Calculated properties

## In3Al2As5 in C2/m, neutral Al vacancy, 30-atom cell
r²SCAN results
average DOS within approximately ±0.4 eV of the Fermi level: 0.478 states/eV per atom

## Ga3Al5As8 in Pmm2, Hg_Ga (site 1 of 2), sublattice concentration 1/6
r²SCAN results
a-axis lattice constant: 4.004 Å
b lattice parameter: 8.079 Å
cell length c: 11.44 Å
average bond length at the dopant site (4 nearest neighbors): 2.609 Å
relative variation of the volume per atom: 1.275 %

## InGa2P3 in C2/m, (100) facet, d_slab = 11.9 Å
r2SCAN+D3(BJ) results
remark: doubtful: it includes the strain energy of another functional's geometry
surface formation energy: 1.00 J/m^2

## TaNb2C3 in C2/m, Si_C (site 1 of 2), sublattice concentration 1/18
GGA-PBEsol results
substitution energy E_sub: 3.23 eV

## Ti3Pt4Si4 in C2/m, Sn_Si (next to 6 Pt and 3 Ti), sublattice concentration 1/12
HSE06 results
average DOS within approximately ±0.4 eV of the Fermi level: 0.276 states/eV per atom

## Mn3Ir in Pm-3m, neutral C interstitial, 32-atom cell
AM05 results
average DOS within approximately ±0.4 eV of the Fermi level: 1.612 states/eV per atom
spin polarization P close to the Fermi level: 3.80 %
total magnetization of the cell: 75.97 μ_B
highest spin moment of any atom: 3.126 μ_B

## A15 V3Ir in Pm-3n
MVS results
average DOS within approximately ±0.4 eV of the Fermi level: 0.739 states/eV per atom

## K4MgCdSn2 in P-6m2, (11-20) facet, d_slab = 13.0 Å
r²SCAN results
remark: doubtful: the gap is so narrow that the bands may be crossed or inverted
calculated band gap: 0.11 eV

## Y2PdAg in P4/mmm, (110) surface, 9.9 Å film
PBEsol+DMFT results
maximum dynamically screened moment of a d shell in the paramagnetic state: 0.000 μ_B
maximum short-time (τ = 0) d-shell moment: 0.771 μ_B
quasiparticle mass enhancement factor m*/mb: 1.002

## Cd4HgTe5 in I-4m2
BEEF-vdW results
remark: doubtful: it includes the strain energy of another functional's geometry
ΔEf: -0.35 eV atom⁻¹

## HfAu2Al in P6_3/mmc, (10-10) facet, d_slab = 11.4 Å
HSE06 results
work function Φ: 4.12 eV

## Hf2RuAu6 in C2/m, (001) surface, 12.4 Å film
r²SCAN results
mean distance to the closest neighbouring atom: 2.773 Å
film thickness (nucleus to nucleus): 10.53 Å
shortest nearest-neighbor distance: 2.587 Å